Within optB88-vdW, the neutral v_Sc defect in ScAgSe2 (No. 113) (32-atom cell, from the pure elements) is found to have a defect formation energy of 5.8 eV.
The Pb_Sn defect in AgInSnTe4 (No. 82) (1 in 5) was studied in PET-OMat-S (machine-learned potential), where its substitutional energy equals 0.5 eV.